DFT results

Compound & Space group & Case & Method & Remark & Result & expt. \\
\hline
orthorhombic AgInS$_{2}$ & - & native S interstitial, in the growth regime where the defect forms most readily & r2SCAN with HSE06 band edges & - & energy of defect formation with the Fermi level at the gap centre 1.29 eV & - \\
orthorhombic SrEr$_{2}$O$_{4}$ & Pnma, orthorhombic & (100) surface plane, terminated by a half-occupied layer of Sr, with O beneath, from the bulk band edges & HSE06 & 4f levels left out & IP 4.37 eV & - \\
triclinic Cu$_{4}$P$_{3}$Se$_{4}$ & P$\bar{1}$, triclinic & (011) surface plane, Se-terminated, with Cu beneath, from the bulk band edges & HSE06 & - & E$_{vac}$ − E$_{CBM}$ 3.66 eV & - \\
monoclinic BaWTeO$_{5}$F$_{2}$ & P2$_{1}$/c, monoclinic & F vacancy defect, Wyckoff position 4e at (0.42, 0.03, 0.6) & r2SCAN with HSE06 band edges & further charges may be stable & number of unpaired electrons in the +1 charge state 0.00; number of unpaired electrons in the 0 charge state 1 & - \\
tetragonal PrIrIn$_{5}$ & P4/mmm, tetragonal & (112) surface plane, terminated by 2 In, with PrIrIn beneath & r2SCAN & - & mean in-plane tensile surface stress 1.7 N/m & - \\
Sr5V3O13 & P63/m & (10-11) surface, ending in half a plane of O over half a plane of Sr, O, half a plane of O and SrVO, from the bulk band edges & HSE06 & - & E$_{vac}$ − E$_{CBM}$ 3.54 eV & - \\
monoclinic GaAlO$_{3}$ & C2/m, monoclinic & substitutional Mg on the Al site & r2SCAN with HSE06 band edges & further charges may be stable & (0/−) CTL above the VBM 1.30 eV; (0/−) CTL below the CBM 3.84 eV & - \\
monoclinic Ba$_{3}$Si$_{2}$As$_{4}$ & C2/c, monoclinic & As vacancy defect, 8f site, fractional coordinates 0.24, 0.43, 0.25 & DD-RSH-CAM & further charges may be stable & (3+/+) CTL above the VBM 0.38 eV; (3+/+) CTL below the CBM 1.05 eV; (+/0) CTL above the VBM 1.41 eV; (+/0) CTL below the CBM 0.02 eV & - \\
SiSe2 & P21/c & - & r2SCAN+rVV10 & - & calculated E$_{g}$ 2.64 eV & SiSe2 (phase not stated): band gap 2.4 eV \\
gudmundite (FeSbS) & - & (001) surface plane, Sb-terminated, with S beneath & r2SCAN & - & mean in-plane tensile surface stress 0.5 N/m & - \\
CdBeSe2 & Pna21 & Se on Cd's site & r2SCAN with HSE06 band edges & - & emission FWHM at 300 K for hole capture in charge state -1 0.50 eV & - \\
Bi$_{2}$S$_{0.312}$Se$_{2.688}$ & Pnma, orthorhombic & random mixed crystal & HSE06 & - & energy of the lowest conduction band near the k-point (0, 0.14, 0) above the valence-band top 1.65 eV; energy of the lowest conduction band near the k-point (0.31, 0.31, 0) above the valence-band top 1.69 eV; energy of the lowest conduction band near the k-point (0, 0.26, 0) above the valence-band top 1.77 eV & - \\
tetragonal Ag$_{2}$BeSnSe$_{4}$ & I$\bar{4}$, tetragonal & substitutional Al on the Sn site & HSE06 & - & (0/−) CTL above the VBM 0.06 eV; (0/−) CTL below the CBM 1.37 eV & - \\
orthorhombic SrNi$_{2}$Si$_{2}$ & Cmcm, orthorhombic & (110) surface plane, terminated by 2 Si, with SrNi$_{2}$ beneath & r2SCAN & - & mean in-plane tensile surface stress 1.3 N/m & - \\
monoclinic Ca$_{2}$HfSnN$_{4}$ & P2/m, monoclinic & (31$\bar{1}$) surface plane, terminated by N (out of Ca$_{2}$HfSnN$_{4}$), with Ca$_{2}$HfSnN$_{3}$ (out of Ca$_{2}$HfSnN$_{4}$) and Ca$_{2}$HfSnN$_{4}$ beneath, from the bulk band edges & r2SCAN & - & IP 3.99 eV & - \\
monoclinic SrAs$_{2}$O$_{4}$ & C2, monoclinic & (100) surface plane, terminated by 2 As, with 2 O beneath & r2SCAN+rVV10 & - & cleavage energy 13.4 meV/Å²; mean in-plane tensile surface stress 0.0 N/m & - \\
YAM (Y$_{4}$Al$_{2}$O$_{9}$) & - & Y vacancy defect, Wyckoff position 4e at (0.34, 0.13, 0.94) & r2SCAN with HSE06 band edges & further charges may be stable & ZPL energy for electron capture by the -2 charge state 3.87 eV; d$_{FC}$ (electron capture, initial charge state -2) 1.35 eV; mean phonon energy E$_{ph}$ for capture of an electron by the -2 charge state 47 meV; HR factor S, lower limit (e⁻ capture, charge state -2) 28.5; classical electron capture barrier for charge state -2 1.18 eV; free-to-bound emission peak (radiative electron capture, initial q = -2) 2.53 eV & - \\
Ga4As3P & P-43m & (210) surface, ending in half a plane of As over 2 Ga & r2SCAN & - & calculated surface gap 0.80 eV & - \\
wurtzite GaN & - & B–B complex (B$_{Ga}$–B$_{Ga}$) & r2SCAN & - & E$_{bind}$ (B$_{Ga}$[0] + B$_{Ga}$[+] -> (B$_{Ga}$–B$_{Ga}$)[+], isolated defects minus complex) 0.57 eV; E$_{bind}$ (B$_{Ga}$[0] + B$_{Ga}$[0] -> (B$_{Ga}$–B$_{Ga}$)[0], isolated defects minus complex) -0.24 eV & - \\
SbAsO4 & P21/m & (011) surface, ending in half a plane of O over AsO, half a plane of O and Sb & r2SCAN+rVV10 & - & outward displacement of the outermost O atoms relative to the slab centre -0.24 Å & - \\
monoclinic CdGeAsP & Cc, monoclinic & (001) surface plane, terminated by a half-occupied layer of AsP, with CdGe beneath, from the bulk band edges & r2SCAN & - & E$_{vac}$ − E$_{CBM}$ 4.57 eV & - \\
BaZn2Al2 & I4/mmm & (101) surface, ending in half a plane of Ba over Al & r2SCAN & - & mean in-plane tensile surface stress 0.9 N/m & - \\
tetragonal CoNiSi$_{4}$ & P4/mmm, tetragonal & diffusion of interstitial Si, path: the easiest & r2SCAN on a learned potential's paths & - & diffusion energy barrier 1.36 eV & - \\
Pd7Se2 & P21/c & dilute Al solute & r2SCAN & it replaces Se; with a chemical potential of -0.8 eV for the replaced atom & solution energy referenced to the solute's elemental chemical potential -2.30 eV & - \\